the reactant complex of the gas-phase abstraction Ru(cymene)(chd) + CH3 → Ru(cyclo[C(CH(CH2)(CH3))CHCHC(CH3)CHCH])(chd) + CH4, doublet; chd: 1,3-cyclohexadiene, cymene: p-cymene by r²SCAN-D4//ωB97X-D3(BJ) (remark: not checked against measurements) -> enthalpy at 298 K with respect to the infinitely separated reactants -4.5 kJ/mol